Simulation summary

tetragonal (P42/nmc) ZrO2 with La on 6.25% of the cation sites, Ge on 3.12% of the cation sites and compensating vacancies on 1.56% of the O sites, stress-free, one quasi-random Zr29La2GeO63 cell / r²SCAN (remark: the same calculation in r2SCAN+rVV10 missed its lab check) / ΔE relative to the polar Pca2_1 phase -30.7 meV per formula unit
Lu-doped antipolar orthorhombic Pbca ZrO2 with 18.8% Lu on the cation sites and 4.69% charge-compensating O vacancies on the O sites, stress-free, one quasi-random Zr26Lu6O61 cell / HSE06 on r2SCAN+rVV10 geometries (remark: not checked against measurements; the polar phase is strongly distorted; a more distorted form of the stress-free antipolar phase is lower) / ΔE relative to the polar Pca2_1 phase 1.3 meV per formula unit